Computed values

CsYScI₆ in C2
functional: r2SCAN+rVV10
mean combined spin moment of each Sc atom and the polarization it induces: 1 Bohr magnetons

BaMn₂O(PO₄)₂ in C2
functional: r2SCAN+U
mean combined spin moment of each Mn atom and the polarization it induces: 4 Bohr magnetons

FeSbO₂ in R3̄m
functional: r²SCAN
mean combined spin moment of each Fe atom and the polarization it induces: 4.61 Bohr magnetons